Within GGA-PBEsol, Cd4SSeTe2 (I-42m) is found to have a CBM effective mass of 0.05 mₑ.
Within r²SCAN+D3(BJ), I<sub>2</sub>Br (C2, no. 5) (+1% uniaxial deformation along [100], cell otherwise fixed) is found to have a CBM effective mass of 0.79 mₑ.
monoclinic benzene (C<sub>6</sub>H<sub>6</sub>) (1.5 GPa) was studied in rVV10, where its CBM effective mass equals 1.20 mₑ.
Within LAK, Ca4Mg2As2BiSb (Cm) (+1% uniaxial strain along [001]) is found to have a CBM effective mass of 0.33 mₑ.
nitronium nitrate (N<sub>2</sub>O<sub>5</sub>) (P6<sub>3</sub>/mmc, no. 194) (0.5 GPa) was studied in r²SCAN+D3(BJ), where its CBM effective mass equals 8.02 mₑ.
Within r²SCAN, ZnSi<sub>2</sub>O<sub>5</sub> (C2/c, no. 15) is found to have a CBM effective mass of 0.43 mₑ.
Na2Bi2O2SSe (P4mm) was studied in r²SCAN+D3(BJ), where its CBM effective mass equals 0.26 mₑ.
C<sub>2</sub>H<sub>6</sub>Zn (P2<sub>1</sub>/c, no. 14) (1 GPa) was studied in rVV10, where its CBM effective mass equals 0.97 mₑ.
Rb<sub>2</sub>K<sub>2</sub>ZnBi<sub>2</sub> (R-3m, no. 166) was studied in HSE, where its CBM effective mass equals 0.19 mₑ.
Within rev-vdW-DF2, PtS<sub>2</sub> (P6<sub>3</sub>mc, no. 186) (in the unit cell of PbS<sub>2</sub>) is found to have a CBM effective mass of 0.35 mₑ.
C<sub>2</sub>H<sub>4</sub>N<sub>2</sub>O<sub>2</sub> (P2<sub>1</sub>/c, no. 14) was studied in HISS+SOC, where its CBM effective mass equals 1.12 mₑ.
Within LDA, CaInI3 (R3m) is found to have a CBM effective mass of 0.72 mₑ.
Mg<sub>2</sub>TaN<sub>3</sub> (C2/c, no. 15) (-0.75% [010] uniaxial strain) was studied in HSE, where its CBM effective mass equals 0.57 mₑ.
Within optB88-vdW, InB<sub>2</sub>N<sub>3</sub> (P6<sub>3</sub>/m, no. 176) (3 GPa) is found to have a CBM effective mass of 0.27 mₑ.
Within HSE, H<sub>4</sub>SnNCl<sub>3</sub> (R3, no. 146) is found to have a CBM effective mass of 0.80 mₑ.
RbK2Cu3P2 (No. 166) (uniaxial strain ∥ [11-20]: +2.25%) was studied in HSE (remark: doubtful), where its CBM effective mass equals 0.41 mₑ.
coesite (SiO<sub>2</sub>) (ε<sub>biax</sub> = +2% in the (100) plane) was studied in MVS, where its CBM effective mass equals 0.48 mₑ. When SiO2 (amorphous) is measured, the electron mass is 0.5 m_e (film, tunnelling effective mass, thermally grown thin oxide, Fowler-Nordheim tunnelling).
B<sub>6</sub>P<sub>5</sub>As (Cm, no. 8) (strained +1.12% in shear between [001] and [010]) was studied in GFN1-xTB (tight binding) (remark: doubtful), where its CBM effective mass equals 0.49 mₑ.
Be<sub>2</sub>CdHgSe<sub>4</sub> (I-42m, no. 121) was studied in GGA-PBEsol, where its CBM effective mass equals 0.12 mₑ.
Within vdW-DF2, Si2HCl5 (P21/c) (at 1.5 GPa) (remark: doubtful) is found to have a CBM effective mass of 2.34 mₑ.
KAuS<sub>2</sub> (Cmcm, no. 63) (in the unit cell of RbAuS<sub>2</sub>) was studied in HSE, where its CBM effective mass equals 0.54 mₑ.
Within GGA-PBEsol, Li<sub>3</sub>GaH<sub>6</sub> (C2/m, no. 12) is found to have a CBM effective mass of 0.46 mₑ.
Within r²SCAN, Ga<sub>4</sub>Al<sub>3</sub>P<sub>6</sub>As (R3m, no. 160) (ε<sub>biax</sub> = -1% in the (10-10) plane) is found to have a CBM effective mass of 0.37 mₑ.
Within r²SCAN, Ba<sub>2</sub>SrCaSe<sub>3</sub>S (C2/m, no. 12) (C2/m atomic arrangement with 50% mixed pairs) is found to have a CBM effective mass of 0.42 mₑ.
Within TASK, C4H3Cl2NS (P21/c) (at 3 GPa) is found to have a CBM effective mass of 1.69 mₑ.
Within GGA-PBEsol, Cs<sub>4</sub>Ca<sub>4</sub>AsPSb<sub>2</sub> (Aem2, no. 39) is found to have a CBM effective mass of 0.31 mₑ.
Within r²SCAN, BaNiO2 (No. 63) (ε_biax = +1.6% in the (100) plane) (remark: doubtful) is found to have a CBM effective mass of 1.55 mₑ.
Within SCAN, β-Bi<sub>2</sub>O<sub>3</sub> (ε<sub>biax</sub> = -0.5% in the (001) plane) is found to have a CBM effective mass of 0.32 mₑ.
As2SSe2 (R-3m) (+2.4% uniaxial strain along [11-20], other dimensions held) was studied in LAK, where its CBM effective mass equals 0.19 mₑ.
Within PBEsol+U, KZnN<sub>3</sub>O<sub>6</sub> (R3, no. 146) (remark: doubtful) is found to have a CBM effective mass of 3.99 mₑ.
Within rev-vdW-DF2, cinnabar (HgS) (P3221) (at 1.5 GPa) is found to have a CBM effective mass of 0.75 mₑ. In the lab, HgS (zinc blende, F-43m) at ambient pressure shows an electron mass of 0.05 m_e.
C<sub>16</sub>H<sub>12</sub>N<sub>8</sub>Se<sub>2</sub> (P-1, no. 2) (3 GPa) was studied in rVV10 (remark: doubtful), where its CBM effective mass equals 3.96 mₑ.